DFT results

r2SCAN run on tetragonal HgCu2SiSe4 (101) surface [I-42m], a half-occupied layer of Hg termination above Se finished: theoretical surface band gap = 0.23 eV
r2SCAN run on tetragonal Zn5Au4Ir (100) surface [P4/mmm], IrAu3 (out of IrAu4) termination above 5 Zn and, on the other side, Au (out of IrAu4) termination above 5 Zn finished: surface energy averaged over both terminations = 1.37 J/m2, average tensile surface stress (τ11 + τ22)/2 = 1.7 N/m